Relaxed structures from a DFT study of SiH2Cl2 adsorbed on Si-terminated TaSi2(10-12) precovered with 7.9 Br per nm²

They can include metastable forms and reference structures, such as a clean host or a free molecule. Learned potentials proposed many of the starting structures, and made any amorphous part.

A slab (Br12Cl2H2Si61Ta27), relaxed in rev-vdW-DF2 with the first 45 atoms held:
104
Lattice="14.3049 0 0 -4.6427 10.6756 0 0 0 27.5" pbc="T T F"
Si 10.787 1.638 6
Si 6.519 2.264 6.038
Si -0.298 5.197 6
Si 9.74 5.822 6.038
Si 2.923 8.755 6
Si -1.344 9.381 6.038
Si 13.721 0.529 6.488
Si 2.636 4.087 6.488
Si 5.857 7.646 6.488
Ta 8.317 0.564 6.88
Si 4.068 1.101 6.86
Ta 11.538 4.123 6.88
Si 7.289 4.66 6.86
Ta 0.454 7.681 6.88
Si 10.509 8.218 6.86
Ta 0.257 3.004 7.31
Ta 3.478 6.563 7.31
Ta 6.698 10.121 7.31
Ta 1.67 0.107 7.74
Ta 4.891 3.665 7.74
Ta 8.112 7.224 7.74
Si 9.069 3.049 7.759
Si -2.015 6.607 7.759
Si 1.205 10.166 7.759
Si 12.182 1.921 8.132
Si 1.098 5.48 8.132
Si 4.319 9.038 8.132
Si 6.761 2.045 8.581
Si 2.493 2.671 8.62
Si 9.981 5.604 8.581
Si 5.714 6.229 8.62
Si -1.103 9.162 8.581
Si 8.935 9.788 8.62
Si 9.695 0.936 9.069
Si -1.389 4.494 9.069
Si 1.831 8.053 9.069
Si 0.042 1.508 9.442
Si 3.263 5.067 9.442
Si 6.483 8.625 9.442
Ta 4.291 0.971 9.461
Ta 7.512 4.53 9.461
Ta 10.733 8.088 9.461
Ta 10.536 3.411 9.891
Ta -0.548 6.97 9.891
Ta 2.672 10.528 9.891
Ta 11.964 0.505 10.342
Si 5.095 3.483 10.34
Ta 0.865 4.083 10.277
Si 8.28 7.014 10.317
Ta 4.074 7.649 10.314
Si -2.824 10.545 10.312
Si 8.148 2.313 10.704
Si 11.411 5.886 10.703
Si 0.249 9.418 10.659
Si 12.802 3.108 11.133
Si 5.922 5.999 11.128
Si 2.687 2.457 11.194
Si 1.718 6.666 11.159
Si 4.951 10.257 11.213
Si 9.111 9.551 11.315
Si 5.678 1.417 11.739
Si 8.916 4.893 11.716
Si -2.211 8.466 11.824
Ta 0.325 1.439 11.945
Ta 3.497 5.009 12.027
Ta 6.714 8.459 11.983
Si 2.326 8.997 12.024
Si 10.311 1.881 12.063
Si -0.692 5.482 12.182
Ta 3.341 0.247 12.341
Ta 9.777 7.286 12.431
Ta 6.507 3.839 12.578
Ta 11.214 4.362 12.799
Ta 0.068 8.003 12.833
Ta 7.917 0.826 12.893
Si 1.138 3.866 12.855
Si 12.339 1.007 12.973
Si 4.367 8.711 12.991
Si 4.117 2.803 13.126
Si 7.398 6.279 13.194
Si -3.648 9.913 13.261
Si 8.859 3.152 13.486
Si 0.996 10.32 13.559
Si 1.696 6.122 13.72
Si 5 6.499 13.738
Si -2.205 6.685 13.72
Si -0.979 3.094 13.843
Br 7.136 9.849 14.347
Br 3.279 1.513 14.862
Br 8.816 6.903 15.008
Br 6.225 3.464 15.204
Br 8.505 0.394 15.347
Br 10.159 3.778 15.286
Br 0.515 8.962 15.437
Br -3.707 9.858 15.534
Br 1.813 5.551 15.924
Br -0.643 2.636 16.04
Br -2.023 6.582 16.002
Br 5.155 6.867 15.988
H 5.751 1.066 17.405
Cl 3.896 3.131 18.229
Si 4.798 1.305 18.517
Cl -1.271 10.496 18.479
H 5.441 1.303 19.851

A slab (Br12Cl2H2Si61Ta27), relaxed in rev-vdW-DF2 with the first 45 atoms held:
104
Lattice="14.3049 0 0 -4.6427 10.6756 0 0 0 27.5" pbc="T T F"
Si 10.787 1.638 6
Si 6.519 2.264 6.038
Si -0.298 5.197 6
Si 9.74 5.822 6.038
Si 2.923 8.755 6
Si -1.344 9.381 6.038
Si 13.721 0.529 6.488
Si 2.636 4.087 6.488
Si 5.857 7.646 6.488
Ta 8.317 0.564 6.88
Si 4.068 1.101 6.86
Ta 11.538 4.123 6.88
Si 7.289 4.66 6.86
Ta 0.454 7.681 6.88
Si 10.509 8.218 6.86
Ta 0.257 3.004 7.31
Ta 3.478 6.563 7.31
Ta 6.698 10.121 7.31
Ta 1.67 0.107 7.74
Ta 4.891 3.665 7.74
Ta 8.112 7.224 7.74
Si 9.069 3.049 7.759
Si -2.015 6.607 7.759
Si 1.205 10.166 7.759
Si 12.182 1.921 8.132
Si 1.098 5.48 8.132
Si 4.319 9.038 8.132
Si 6.761 2.045 8.581
Si 2.493 2.671 8.62
Si 9.981 5.604 8.581
Si 5.714 6.229 8.62
Si -1.103 9.162 8.581
Si 8.935 9.788 8.62
Si 9.695 0.936 9.069
Si -1.389 4.494 9.069
Si 1.831 8.053 9.069
Si 0.042 1.508 9.442
Si 3.263 5.067 9.442
Si 6.483 8.625 9.442
Ta 4.291 0.971 9.461
Ta 7.512 4.53 9.461
Ta 10.733 8.088 9.461
Ta 10.536 3.411 9.891
Ta -0.548 6.97 9.891
Ta 2.672 10.528 9.891
Ta 11.949 0.517 10.271
Si 5.046 3.454 10.305
Ta 0.852 4.09 10.312
Si 8.263 7.001 10.317
Ta 4.098 7.62 10.336
Si -2.776 10.572 10.346
Si 8.182 2.313 10.694
Si 11.329 5.882 10.677
Si 0.272 9.433 10.698
Si 2.688 2.427 11.132
Si 4.937 10.21 11.127
Si 12.806 3.106 11.16
Si 1.728 6.679 11.197
Si 9.144 9.568 11.209
Si 5.88 6.005 11.305
Si 5.697 1.335 11.701
Si 8.861 4.908 11.751
Si -2.212 8.465 11.83
Ta 6.766 8.549 11.945
Ta 0.273 1.439 12.03
Ta 3.484 4.881 11.985
Si 2.444 8.989 12.045
Si 10.408 1.888 12.134
Si -0.923 5.464 12.061
Ta 6.507 3.747 12.421
Ta 9.745 7.348 12.397
Ta 3.307 0.245 12.538
Si 12.23 0.342 12.85
Ta 7.993 0.772 12.804
Ta 11.107 4.383 12.793
Ta 0.083 7.939 12.858
Si 1.129 5.17 12.996
Si 4.473 8.145 12.98
Si 4.154 2.685 13.197
Si -3.74 9.936 13.182
Si 7.396 6.327 13.277
Si 8.785 3.108 13.494
Si 0.997 10.282 13.47
Si 12.848 2.655 13.737
Si 1.751 2.963 13.728
Si -2.291 6.652 13.731
Si 5.484 10.232 13.84
Br 3.951 6.257 14.31
Br 9.45 8.72 14.825
Br 5.6 3.348 15.019
Br -1.813 10.389 15.131
Br 0.906 7.53 15.219
Br 6.945 0.23 15.29
Br 9.941 3.996 15.279
Br 7.238 6.359 15.569
Br 12.955 1.996 15.928
Br 1.959 3.284 15.984
Br -2.262 6.63 16.019
Br 5.778 9.845 16.061
H 4.239 1.583 17.651
Cl 0.33 9.564 18.385
Cl 1.896 0.229 18.687
Si 3.913 0.619 18.728
H 4.262 1.117 20.079

A slab (Br12Cl2H2Si61Ta27), relaxed in rev-vdW-DF2 with the first 45 atoms held:
104
Lattice="14.3049 0 0 -4.6427 10.6756 0 0 0 27.5" pbc="T T F"
Si 10.787 1.638 6
Si 6.519 2.264 6.038
Si -0.298 5.197 6
Si 9.74 5.822 6.038
Si 2.923 8.755 6
Si -1.344 9.381 6.038
Si 13.721 0.529 6.488
Si 2.636 4.087 6.488
Si 5.857 7.646 6.488
Ta 8.317 0.564 6.88
Si 4.068 1.101 6.86
Ta 11.538 4.123 6.88
Si 7.289 4.66 6.86
Ta 0.454 7.681 6.88
Si 10.509 8.218 6.86
Ta 0.257 3.004 7.31
Ta 3.478 6.563 7.31
Ta 6.698 10.121 7.31
Ta 1.67 0.107 7.74
Ta 4.891 3.665 7.74
Ta 8.112 7.224 7.74
Si 9.069 3.049 7.759
Si -2.015 6.607 7.759
Si 1.205 10.166 7.759
Si 12.182 1.921 8.132
Si 1.098 5.48 8.132
Si 4.319 9.038 8.132
Si 6.761 2.045 8.581
Si 2.493 2.671 8.62
Si 9.981 5.604 8.581
Si 5.714 6.229 8.62
Si -1.103 9.162 8.581
Si 8.935 9.788 8.62
Si 9.695 0.936 9.069
Si -1.389 4.494 9.069
Si 1.831 8.053 9.069
Si 0.042 1.508 9.442
Si 3.263 5.067 9.442
Si 6.483 8.625 9.442
Ta 4.291 0.971 9.461
Ta 7.512 4.53 9.461
Ta 10.733 8.088 9.461
Ta 10.536 3.411 9.891
Ta -0.548 6.97 9.891
Ta 2.672 10.528 9.891
Ta 11.946 0.504 10.307
Si 5.048 3.437 10.314
Ta 0.864 4.063 10.299
Si 8.258 7.029 10.319
Ta 4.095 7.614 10.349
Si -2.782 10.568 10.348
Si 8.173 2.317 10.669
Si 11.356 5.89 10.666
Si 0.31 9.43 10.702
Si 2.721 2.424 11.145
Si 1.706 6.66 11.213
Si 9.146 9.578 11.231
Si 4.9 10.219 11.174
Si 12.818 3.072 11.319
Si 5.887 5.972 11.253
Si 5.659 1.312 11.628
Si 8.882 4.939 11.693
Si -2.218 8.48 11.762
Ta 0.352 1.392 12.02
Ta 3.492 4.892 12.006
Si -0.855 5.477 12.008
Ta 6.718 8.552 11.953
Si 10.449 1.954 12.114
Si 2.446 9.03 12.187
Ta 6.547 3.727 12.429
Ta 9.746 7.338 12.398
Ta 3.393 0.197 12.487
Ta 11.133 4.5 12.819
Ta 0.037 7.969 12.814
Ta 7.879 0.946 12.851
Si 4.436 7.9 12.939
Si 11.929 0.34 12.99
Si 1.157 5.23 13.111
Si 4.125 2.657 13.201
Si -3.678 9.918 13.231
Si 7.35 6.334 13.25
Si 8.912 3.201 13.414
Si 1.769 2.979 13.681
Si -2.259 6.777 13.696
Si 5.176 10.024 13.831
Si 1.106 10.265 13.753
Si 13.517 1.475 14.308
H 6.542 3.837 14.347
H 8.711 0.526 14.442
Br 4.039 6.096 14.374
Br 9.267 8.619 14.727
Si 6.728 2.23 14.796
Br -1.529 3.648 14.84
Br 0.898 6.724 15.03
Br -2.005 10.264 15.026
Br 9.727 4.412 15.177
Br 7.07 6.384 15.556
Cl 4.757 2.351 15.674
Br 1.762 3.272 15.984
Br -2.341 6.893 16.024
Br 5.514 9.651 16.047
Br 1.421 9.844 16.011
Br 13.56 0.765 16.446
Cl 7.693 2.395 16.638

A slab (Br12Cl2H2Si61Ta27), relaxed in rev-vdW-DF2 with the first 45 atoms held:
104
Lattice="14.3049 0 0 -4.6427 10.6756 0 0 0 27.5" pbc="T T F"
Si 10.787 1.638 6
Si 6.519 2.264 6.038
Si -0.298 5.197 6
Si 9.74 5.822 6.038
Si 2.923 8.755 6
Si -1.344 9.381 6.038
Si 13.721 0.529 6.488
Si 2.636 4.087 6.488
Si 5.857 7.646 6.488
Ta 8.317 0.564 6.88
Si 4.068 1.101 6.86
Ta 11.538 4.123 6.88
Si 7.289 4.66 6.86
Ta 0.454 7.681 6.88
Si 10.509 8.218 6.86
Ta 0.257 3.004 7.31
Ta 3.478 6.563 7.31
Ta 6.698 10.121 7.31
Ta 1.67 0.107 7.74
Ta 4.891 3.665 7.74
Ta 8.112 7.224 7.74
Si 9.069 3.049 7.759
Si -2.015 6.607 7.759
Si 1.205 10.166 7.759
Si 12.182 1.921 8.132
Si 1.098 5.48 8.132
Si 4.319 9.038 8.132
Si 6.761 2.045 8.581
Si 2.493 2.671 8.62
Si 9.981 5.604 8.581
Si 5.714 6.229 8.62
Si -1.103 9.162 8.581
Si 8.935 9.788 8.62
Si 9.695 0.936 9.069
Si -1.389 4.494 9.069
Si 1.831 8.053 9.069
Si 0.042 1.508 9.442
Si 3.263 5.067 9.442
Si 6.483 8.625 9.442
Ta 4.291 0.971 9.461
Ta 7.512 4.53 9.461
Ta 10.733 8.088 9.461
Ta 10.536 3.411 9.891
Ta -0.548 6.97 9.891
Ta 2.672 10.528 9.891
Ta 11.962 0.503 10.335
Si 5.092 3.456 10.348
Ta 0.866 4.076 10.272
Si 8.266 7.013 10.305
Ta 4.073 7.648 10.312
Si -2.822 10.559 10.317
Si 8.135 2.316 10.699
Si 11.403 5.872 10.694
Si 0.246 9.441 10.676
Si 12.801 3.093 11.126
Si 5.909 5.986 11.133
Si 2.699 2.449 11.205
Si 1.721 6.665 11.158
Si 4.949 10.238 11.197
Si 9.102 9.565 11.307
Si 8.915 4.894 11.704
Si 5.654 1.348 11.831
Si -2.224 8.466 11.75
Ta 0.324 1.432 11.945
Si 10.308 1.872 12.045
Ta 3.492 5 12.03
Ta 6.705 8.442 11.984
Si -0.676 5.446 12.135
Si 2.3 9.02 12.059
Ta 3.307 0.23 12.394
Ta 9.728 7.307 12.421
Ta 6.518 3.807 12.558
Ta 11.213 4.332 12.802
Ta 0.022 7.942 12.791
Ta 7.946 0.823 12.856
Si 1.146 3.897 12.851
Si 12.336 1.024 12.978
Si 4.351 8.721 12.996
Si 4.117 2.813 13.165
Si 7.379 6.249 13.199
Si -3.683 9.89 13.278
Si 8.86 3.165 13.469
Si -2.299 6.667 13.492
Si 1.76 6.214 13.734
Si 4.977 6.513 13.733
Si 0.938 10.207 13.729
Si -0.959 3.112 13.841
Br 7.17 9.817 14.31
Br 3.047 1.603 14.831
Br 8.822 6.915 15.018
Br 8.769 0.437 15.223
Br 6.105 3.31 15.165
Br 10.166 3.794 15.285
Br -1.146 7.554 15.278
Br -3.84 9.924 15.566
Br 1.863 5.558 15.928
Br 5.191 6.836 15.988
Br 0.975 10.157 16.021
Br -0.672 2.714 16.058
Cl 7.564 9.393 18.01
H 4.683 9.662 18.017
Cl 10.52 1.587 18.477
Si 5.836 10.224 18.759
H 5.786 9.958 20.215

A slab (Br12Cl2H2Si61Ta27), relaxed in rev-vdW-DF2 with the first 45 atoms held:
104
Lattice="14.3049 0 0 -4.6427 10.6756 0 0 0 27.5" pbc="T T F"
Si 10.787 1.638 6
Si 6.519 2.264 6.038
Si -0.298 5.197 6
Si 9.74 5.822 6.038
Si 2.923 8.755 6
Si -1.344 9.381 6.038
Si 13.721 0.529 6.488
Si 2.636 4.087 6.488
Si 5.857 7.646 6.488
Ta 8.317 0.564 6.88
Si 4.068 1.101 6.86
Ta 11.538 4.123 6.88
Si 7.289 4.66 6.86
Ta 0.454 7.681 6.88
Si 10.509 8.218 6.86
Ta 0.257 3.004 7.31
Ta 3.478 6.563 7.31
Ta 6.698 10.121 7.31
Ta 1.67 0.107 7.74
Ta 4.891 3.665 7.74
Ta 8.112 7.224 7.74
Si 9.069 3.049 7.759
Si -2.015 6.607 7.759
Si 1.205 10.166 7.759
Si 12.182 1.921 8.132
Si 1.098 5.48 8.132
Si 4.319 9.038 8.132
Si 6.761 2.045 8.581
Si 2.493 2.671 8.62
Si 9.981 5.604 8.581
Si 5.714 6.229 8.62
Si -1.103 9.162 8.581
Si 8.935 9.788 8.62
Si 9.695 0.936 9.069
Si -1.389 4.494 9.069
Si 1.831 8.053 9.069
Si 0.042 1.508 9.442
Si 3.263 5.067 9.442
Si 6.483 8.625 9.442
Ta 4.291 0.971 9.461
Ta 7.512 4.53 9.461
Ta 10.733 8.088 9.461
Ta 10.536 3.411 9.891
Ta -0.548 6.97 9.891
Ta 2.672 10.528 9.891
Ta 11.946 0.504 10.307
Si 5.048 3.437 10.314
Ta 0.864 4.064 10.299
Si 8.258 7.029 10.319
Ta 4.095 7.614 10.348
Si -2.782 10.568 10.347
Si 8.173 2.317 10.668
Si 11.355 5.89 10.666
Si 0.31 9.43 10.702
Si 2.721 2.425 11.144
Si 1.706 6.66 11.213
Si 9.146 9.578 11.23
Si 4.9 10.22 11.175
Si 12.818 3.072 11.319
Si 5.887 5.972 11.253
Si 5.659 1.312 11.628
Si 8.882 4.939 11.693
Si -2.218 8.48 11.761
Ta 0.353 1.392 12.02
Ta 3.491 4.892 12.006
Si -0.855 5.477 12.008
Ta 6.718 8.552 11.953
Si 10.449 1.953 12.114
Si 2.446 9.029 12.186
Ta 6.548 3.728 12.428
Ta 9.746 7.338 12.398
Ta 3.393 0.197 12.486
Ta 11.133 4.5 12.819
Ta 0.036 7.971 12.814
Ta 7.879 0.946 12.85
Si 4.435 7.9 12.939
Si 11.93 0.341 12.991
Si 1.156 5.23 13.111
Si 4.125 2.658 13.201
Si -3.677 9.919 13.231
Si 7.35 6.334 13.25
Si 8.913 3.201 13.414
Si 1.769 2.981 13.681
Si -2.26 6.778 13.696
Si 5.178 10.022 13.829
Si 1.107 10.265 13.752
Si 13.519 1.48 14.306
H 6.542 3.838 14.346
H 8.71 0.521 14.441
Br 4.038 6.097 14.374
Br 9.265 8.62 14.726
Si 6.731 2.233 14.794
Br -1.529 3.65 14.842
Br 0.897 6.725 15.029
Br -2.004 10.262 15.025
Br 9.726 4.412 15.177
Br 7.069 6.384 15.557
Cl 4.757 2.347 15.669
Br 1.766 3.274 15.983
Br -2.343 6.894 16.024
Br 5.511 9.652 16.046
Br 1.423 9.844 16.011
Br 13.564 0.767 16.443
Cl 7.69 2.401 16.639

A slab (Br12Cl2H2Si61Ta27), relaxed in rev-vdW-DF2 with the first 45 atoms held:
104
Lattice="14.3049 0 0 -4.6427 10.6756 0 0 0 27.5" pbc="T T F"
Si 10.787 1.638 6
Si 6.519 2.264 6.038
Si -0.298 5.197 6
Si 9.74 5.822 6.038
Si 2.923 8.755 6
Si -1.344 9.381 6.038
Si 13.721 0.529 6.488
Si 2.636 4.087 6.488
Si 5.857 7.646 6.488
Ta 8.317 0.564 6.88
Si 4.068 1.101 6.86
Ta 11.538 4.123 6.88
Si 7.289 4.66 6.86
Ta 0.454 7.681 6.88
Si 10.509 8.218 6.86
Ta 0.257 3.004 7.31
Ta 3.478 6.563 7.31
Ta 6.698 10.121 7.31
Ta 1.67 0.107 7.74
Ta 4.891 3.665 7.74
Ta 8.112 7.224 7.74
Si 9.069 3.049 7.759
Si -2.015 6.607 7.759
Si 1.205 10.166 7.759
Si 12.182 1.921 8.132
Si 1.098 5.48 8.132
Si 4.319 9.038 8.132
Si 6.761 2.045 8.581
Si 2.493 2.671 8.62
Si 9.981 5.604 8.581
Si 5.714 6.229 8.62
Si -1.103 9.162 8.581
Si 8.935 9.788 8.62
Si 9.695 0.936 9.069
Si -1.389 4.494 9.069
Si 1.831 8.053 9.069
Si 0.042 1.508 9.442
Si 3.263 5.067 9.442
Si 6.483 8.625 9.442
Ta 4.291 0.971 9.461
Ta 7.512 4.53 9.461
Ta 10.733 8.088 9.461
Ta 10.536 3.411 9.891
Ta -0.548 6.97 9.891
Ta 2.672 10.528 9.891
Ta 11.944 0.53 10.269
Si 5.046 3.442 10.305
Ta 0.847 4.079 10.31
Si 8.264 7.002 10.321
Ta 4.091 7.615 10.335
Si -2.784 10.58 10.343
Si 8.185 2.325 10.69
Si 11.321 5.87 10.702
Si 0.279 9.439 10.694
Si 2.701 2.424 11.117
Si 4.93 10.209 11.149
Si 1.728 6.705 11.216
Si 9.134 9.571 11.209
Si 12.809 3.133 11.258
Si 5.88 5.975 11.277
Si 5.67 1.304 11.677
Si 8.898 4.903 11.777
Si -2.226 8.505 11.791
Ta 6.73 8.509 11.946
Ta 0.267 1.406 12.022
Ta 3.488 4.871 11.99
Si -0.908 5.552 12.01
Si 10.415 1.906 12.144
Si 2.405 9.025 12.084
Ta 6.533 3.73 12.399
Ta 9.724 7.364 12.417
Ta 3.354 0.243 12.507
Si 12.09 0.175 12.827
Ta 7.956 0.822 12.766
Ta 11.175 4.439 12.948
Si 1.136 5.068 12.923
Ta 0.065 7.99 12.855
Si 4.424 8.014 12.943
Si 4.211 2.662 13.21
Si 7.365 6.285 13.266
Si -3.75 9.942 13.252
Si 8.786 3.109 13.511
Si 1.103 10.421 13.634
Si 1.845 2.778 13.701
Si 12.815 2.279 13.785
Si -2.332 6.856 13.765
Si 5.246 10.11 13.882
Br 3.915 6.192 14.339
Br 9.199 8.714 14.766
Br -1.124 4.331 14.949
Br 5.651 3.159 15.046
Br -2.035 10.29 15.033
Br 9.846 4.051 15.337
Br 0.913 7.807 15.255
Br 7.165 6.281 15.552
Br 12.575 1.263 15.864
Br 1.915 3.048 15.981
Br -2.466 7.044 16.091
Br 5.423 9.455 16.06
Cl 4.937 0.403 17.594
Cl 8.037 1.72 17.627
H 2.751 9.578 17.877
Si 6.845 0.197 18.34
H 6.781 0.32 19.816

A slab (Br12Si60Ta27), relaxed in rev-vdW-DF2 with the first 45 atoms held:
99
Lattice="14.3049 0 0 -4.6427 10.6756 0 0 0 27.5" pbc="T T F"
Si 10.787 1.638 6
Si 6.519 2.264 6.038
Si -0.298 5.197 6
Si 9.74 5.822 6.038
Si 2.923 8.755 6
Si -1.344 9.381 6.038
Si 13.721 0.529 6.488
Si 2.636 4.087 6.488
Si 5.857 7.646 6.488
Ta 8.317 0.564 6.88
Si 4.068 1.101 6.86
Ta 11.538 4.123 6.88
Si 7.289 4.66 6.86
Ta 0.454 7.681 6.88
Si 10.509 8.218 6.86
Ta 0.257 3.004 7.31
Ta 3.478 6.563 7.31
Ta 6.698 10.121 7.31
Ta 1.67 0.107 7.74
Ta 4.891 3.665 7.74
Ta 8.112 7.224 7.74
Si 9.069 3.049 7.759
Si -2.015 6.607 7.759
Si 1.205 10.166 7.759
Si 12.182 1.921 8.132
Si 1.098 5.48 8.132
Si 4.319 9.038 8.132
Si 6.761 2.045 8.581
Si 2.493 2.671 8.62
Si 9.981 5.604 8.581
Si 5.714 6.229 8.62
Si -1.103 9.162 8.581
Si 8.935 9.788 8.62
Si 9.695 0.936 9.069
Si -1.389 4.494 9.069
Si 1.831 8.053 9.069
Si 0.042 1.508 9.442
Si 3.263 5.067 9.442
Si 6.483 8.625 9.442
Ta 4.291 0.971 9.461
Ta 7.512 4.53 9.461
Ta 10.733 8.088 9.461
Ta 10.536 3.411 9.891
Ta -0.548 6.97 9.891
Ta 2.672 10.528 9.891
Ta 11.962 0.503 10.335
Si 5.091 3.456 10.347
Ta 0.866 4.076 10.271
Si 8.266 7.013 10.305
Ta 4.073 7.648 10.312
Si -2.822 10.559 10.317
Si 8.135 2.315 10.7
Si 11.403 5.872 10.693
Si 0.246 9.441 10.676
Si 12.801 3.093 11.126
Si 5.909 5.987 11.132
Si 2.7 2.45 11.204
Si 1.721 6.666 11.158
Si 4.949 10.238 11.198
Si 9.102 9.565 11.307
Si 8.915 4.894 11.704
Si -2.224 8.467 11.749
Si 5.655 1.348 11.833
Ta 0.324 1.432 11.945
Si 10.308 1.872 12.045
Ta 3.493 5.001 12.03
Ta 6.705 8.442 11.984
Si -0.675 5.446 12.135
Si 2.299 9.021 12.06
Ta 3.307 0.23 12.393
Ta 9.729 7.306 12.42
Ta 6.518 3.807 12.558
Si 1.148 3.898 12.85
Ta 11.213 4.332 12.802
Ta 0.022 7.942 12.79
Ta 7.948 0.822 12.861
Si 12.337 1.026 12.979
Si 4.351 8.718 12.993
Si 4.117 2.814 13.166
Si 7.38 6.249 13.197
Si -3.684 9.889 13.278
Si 8.859 3.164 13.471
Si -2.299 6.667 13.491
Si 1.761 6.215 13.734
Si 4.979 6.511 13.735
Si 0.935 10.207 13.729
Si -0.958 3.113 13.837
Br 7.168 9.818 14.312
Br 3.04 1.605 14.828
Br 8.823 6.912 15.015
Br 8.766 0.435 15.23
Br 6.094 3.313 15.164
Br 10.168 3.798 15.286
Br -1.147 7.554 15.277
Br -3.842 9.924 15.568
Br 1.864 5.561 15.926
Br 5.187 6.841 15.987
Br 0.965 10.163 16.017
Br -0.661 2.729 16.057
